Q: What does LDA give for HfZr5GaSb2 (space group Amm2) (-3% biaxial strain in the (001) plane)?
A: The theoretical VBM–CBM gap is 0.00 eV.